DFT results

1. splitting of surface-bound HCOOH into surface-bound COOH and H on the ruthenium (10-15) surface already carrying 1.8 ethylcyclopentadienyl ligands per square nanometer, periodic surface cell of 1.69 square nanometres: harmonic transition-state theory on r2SCAN+rVV10//rev-vdW-DF2 (remark: the same calculation in rev-vdW-DF2 missed its lab check on clean surfaces' barriers; any barrier to entering the layer is left out; the saddle is mainly another motion than the bond's breaking) log10(reaction probability per collision from the gas) at 300 °C, site blocking by the layer ignored 0.0